r2SCAN on r2SCAN+rVV10 geometries gives a C atom (bonded to 3 H and C; one of 3 alike) of intact adsorbed GaEt3 on GaAs(110) (clean surface) (adsorption density 0.74 nm⁻²) (remark: at best metastable, as a reacted form is lower) a ground-state Bader charge of C of -0.01 e, a Bader charge of C with the core hole (hole charge included) of -1.14 e, an increase in the adsorbate's Bader electron population with the core hole (an overestimate of the charge transfer) of 0.16 and a range of initial-state C 1s core-level shifts among like atoms (max − min) of 0.15 eV.

r2SCAN on r2SCAN+rVV10 geometries predicts that a C atom (in C6H16HfN2; bonded to 3 H and C; C-C 1.52 Å) of the adsorbed product of the step O-H* + O-Hf(NEtMe)3* → (O)2Hf(NEtMe)2* + HNEtMe (earlier: Hf(NEtMe)4 binds at O-H and loses NEtMe as HNEtMe) on ZrO$_2$(001) (monoclinic, hydroxylated, bridging OH at 7.5 nm⁻²) (adsorption density 0.93 nm⁻²) (remark: the product may have lower forms) has a ground-state Bader charge of C of -0.04 e, a Bader charge of C with the core hole (hole charge included) of -1.12 e and an increase in the adsorbate's Bader electron population with the core hole (an overestimate of the charge transfer) of 0.13.

r2SCAN on r2SCAN+rVV10 geometries gives a C atom (bonded to 3 H and C; C-C 1.50 Å) of intact adsorbed acetylacetone (enol) on aminated m-HfO$_2$(001) surface with bridging NH$_2$ and bridging OH coverages of 3.8 and 3.8 nm⁻², respectively (adsorption density 0.95 nm⁻²) (remark: the surface is metastable, as it has a lower form; at best metastable, as a reacted form is lower) a ground-state Bader charge of C of 0.02 e, a Bader charge of C with the core hole (hole charge included) of -1.13 e and an increase in the adsorbate's Bader electron population with the core hole (an overestimate of the charge transfer) of 0.10.

r2SCAN on r2SCAN+rVV10 geometries predicts that a C atom (bonded to 3 H and C; one of 6 alike) of intact adsorbed Ti(OiPr)4 on clean C54-TiSi$_2$(001) (adsorption density 0.64 nm⁻²) (remark: the thin slab distorts; the surface is metastable, as it has a lower form; the hole is probably overscreened in this small cell; a charge-transfer final state, so the main line may lie higher) has a Bader charge of C with the core hole (hole charge included) of -1.09 e and an increase in the adsorbate's Bader electron population with the core hole (an overestimate of the charge transfer) of 0.49.

r2SCAN on r2SCAN+rVV10 geometries predicts that a C atom (bonded to H, 2 C and Mo, and to W of the surface; C-C 1.45 to 1.53 Å, C-Mo 2.32 Å, C-surface W 2.33 Å) of intact adsorbed Mo(C6H6)2 on bare W(110) surface (adsorption density 0.88 nm⁻²) (remark: partly dissociated, with a bond stretched by over 18%) has a ground-state Bader charge of C of -0.38 e, a Bader charge of C with the core hole (hole charge included) of -1.22 e and an increase in the adsorbate's Bader electron population with the core hole (an overestimate of the charge transfer) of 0.90.

r2SCAN on r2SCAN+rVV10 geometries gives a C atom (bonded to 3 H and N; one of 3 alike) of intact adsorbed AlH3(NMe3) on hydroxylated α-Al2O3(0001), with 15.3 bridging OH per nm² (coverage 0.73 per nm²) a ground-state Bader charge of C of 0.28 e, a Bader charge of C with the core hole (hole charge included) of -0.79 e and an increase in the adsorbate's Bader electron population with the core hole (an overestimate of the charge transfer) of 0.08.

r2SCAN on r2SCAN+rVV10 geometries gives a C atom (bonded to O and Co, and to Ir of the surface; one of 2 alike) of intact adsorbed CoCp(CO)2 on p(2×2)-O/Ir(111) (0.25 ML, fcc hollow) (adsorption density 0.98 nm⁻²) (remark: at best metastable, as a reacted form is lower; a bond of the surface opens) a ground-state Bader charge of C of 0.85 e, a Bader charge of C with the core hole (hole charge included) of 0.12 e and an increase in the adsorbate's Bader electron population with the core hole (an overestimate of the charge transfer) of 1.05.

r2SCAN predicts that C on Si's site next to Mg on Si's site in 4H-SiC (P63mc) (4H polytype, charge -2, on the Si site with 4 C at 1.88 to 1.89 Å, atom: C with 3 Si at 1.80 to 1.81 Å and 1 Mg at 2.08 Å, 2.1 Å from the defect) has a ground-state Bader charge of C of -2.76 e and a change in C Bader charge relative to the perfect crystal of -0.03 e.